formula, space group, system, theory, result
ZnSn(Sb1−xAsx)2 (x = 0.375), "I-42d, #122", configurationally random alloy, HSE06, "energy gap to the conduction band edge at the zone-boundary point k = (0.5, 0.5, 0) 0.90 eV"
CaMo0.25Mn0.75O3, Pnma, random alloy, r2SCAN+U, average magnitude of the local Mn spin moment (atomic spheres) 2.93 Bohr magnetons
zircon-type HfSiO4, "I4_1/amd, #141", "B_i migration, charge state -1", r2SCAN, migration energy along [0 1 0] 1.32 eV; migration barrier ΔE_m in all three dimensions (upper limit) 1.39 eV
Y2SiAt2, "R-3m, #166", -, r2SCAN+rVV10, cell volume per atom 34 Å³/atom